First-principles data

Calculations on the gas-phase abstraction TiI4 + GeH3 → TiI3 + GeH3I with ωB97X-D3(BJ) yield a first product's Hirshfeld charge on titanium of 0.28 e, a length of the newly formed Ge–I bond in the second product of 2.49 Å, a Mayer bond order of the new Ge-I bond in the second product of 1.04 and a Ge Hirshfeld charge (product 2) of 0.27 e.